DFT results

Q: What does PBEsol give for Ni at the Σ5 (001) twist grain boundary in bcc Mo (1.01 solute atoms per nm²) (remark: the same calculation in r2SCAN missed its lab check)?
A: The segregation energy at the most stable site, relative to the most stable site in bulk Mo (negative = bound) is -1.19 eV.

Task: estimate the PBEsol result for Ta diffusion along the coincidence interface of Mo(001) with TiN(001) (surface cell ratio 8:9, misorientation 45°, ε1 = -0.7% and ε2 = -0.7% in TiN) (remark: the same calculation in r2SCAN missed its lab check; an idealized interface).
Answer: energy change on segregation from the lowest-energy site in bulk Mo (negative if energetically favourable) -0.40 eV